Calculated properties

DD-PBE0 on HSE06 geometries run on α-Al₂O₃, Re_{Al} center, charge +1, spin 3/2, about C3 symmetry, nucleus: Al with 6 O at 1.85 to 1.98 Å, 3.53 Å from the atom with the most spin, mean of 3 alike (remark: the isotropic part lacks core polarization) finished: isotropic hyperfine parameter a for ²⁷Al = 3.23 MHz, ²⁷Al anisotropic hyperfine constant b (A∥ = a + 2b) = 0.63 MHz
PBEsol on HSE06 geometries run on wurtzite AlN, (Ti_{Al} + Hᵢ) complex, charge -2, spin 1, about Cs symmetry, nucleus: Al with 4 N at 1.80 to 1.91 Å, 3.15 Å from the atom with the most spin, mean of 2 alike (remark: the isotropic part lacks core polarization) finished: isotropic hyperfine parameter a for ²⁷Al = 20.5 MHz, ²⁷Al anisotropic hyperfine constant b (A∥ = a + 2b) = 0.73 MHz